Compound	Symmetry	Case	Method	Remark	Result
clean W(110)	-	MoCl5 adsorbed on a full inhibitor layer of iodoethane (bound by EtI → C2H4* + I* + ½ H2; 2.7 per nm²), cell footprint 1.48 nm²	rev-vdW-DF2//r²SCAN+rVV10	not checked against measurements; it binds more strongly between the inhibitors; the adsorbed precursor is ionized, so this holds only at about one per cell	adsorption energy for molecular (undissociated) adsorption, negative if favorable -1.37 eV
CF2/NiSi(010), clean surface, Pnma setting (b shortest)	-	coverage 0.89 per nm², reacted: split into CF (on Ni and Si) and F (on Si), 1 C-F bond opened	vdW-DF2	not checked against measurements; the thin slab distorts; the surface is metastable, as it has a lower form; other products may be lower	reactive adsorption energy from the gas (negative if exothermic) -3.90 eV
indium phosphide (InP)	-	tin substituting for phosphorus	HSE06	not checked against measurements	300 K emission peak width (FWHM) for capture of a CBM electron by the 0 charge state 0.30 eV
gallium arsenide (GaAs)	-	tungsten substituting for gallium, charge state +1, 2 unpaired electrons, free-carrier scattering neglected, defect concentration 1 × 10²⁰ cm⁻³	PBEsol (partly with r²SCAN force constants) + T-matrix and Boltzmann transport	the same calculation in r2SCAN missed its lab check on dopants that give free carriers; the defect's scattering is probably a little low; leaves out scattering by the defect's spin or reorientation	defect contribution to the mean phonon scattering rate at 0.5 THz 0.065 ns⁻¹; defect contribution to the mean phonon scattering rate at 1 THz 1.6 ns⁻¹; defect contribution to the mean phonon scattering rate at 1.5 THz 25 ns⁻¹; defect contribution to the mean phonon scattering rate at 2 THz 59 ns⁻¹; defect contribution to the mean phonon scattering rate at 3 THz 45 ns⁻¹; defect contribution to the mean phonon scattering rate at 4 THz 37 ns⁻¹
osmium dioxide (OsO2)	Pa-3, no. 205	r2SCAN-relaxed structure	PBEsol + Boltzmann transport with a constant relaxation time	the same calculation in r2SCAN missed its lab check on Hall coefficients for a constant mean free path	initial slope dρ_H/dB of the ordinary Hall resistivity at 295 K (negative if electron-like) 2.43 ×10⁻¹⁰ m³/C
gaseous Ru(CO)3(PF3)	-	name: tricarbonyl(trifluorophosphine)ruthenium	binary-encounter-Bethe (BEB) theory on Hartree-Fock orbitals with an ωB97M-V threshold	not checked against measurements; Hartree-Fock's electronic state may differ from DFT's	Maxwellian electron-impact ionization rate coefficient at T_e = 2 eV 4.2e-16 m³/s; Maxwellian electron-impact ionization rate coefficient at T_e = 3 eV 2.8e-15 m³/s; Maxwellian electron-impact ionization rate coefficient at T_e = 5 eV 1.7e-14 m³/s; Maxwellian electron-impact ionization rate coefficient at T_e = 10 eV 9.4e-14 m³/s
H interstitial in 4:2:3 (In:Ga:Zn) amorphous In-Ga-Zn oxide	-	O of the OH group coordinated to 1 In + 2 Zn, avg. of 5 sites, ε_F at CBM, vs. 1/2 H2	HSE06	a learned potential made the glass; not checked against measurements	formation energy at charge +1 -0.81 eV
a-SiO2 (4.1 OH/nm²)	-	tricarbonyl(cycloheptatriene)molybdenum adsorbed on a full inhibitor layer of bis(dimethylamino)dimethylsilane (bound by SiMe2(NMe2)2 + H* → SiC4H12N* + C2H7N; 2.1 per nm²), cell footprint 1.45 nm²	ωB97M-V//r²SCAN+rVV10	not checked against measurements; one patch of a glass that a learned potential made; the slab has a lower form	adsorption energy for molecular (undissociated) adsorption, negative if favorable -0.92 eV